{"compound": "Ba2Au3Pb", "space_group": "Pmm2", "method": "HSE06", "DOS within ~0.2 eV of E_F [states/eV per atom]": 0.308}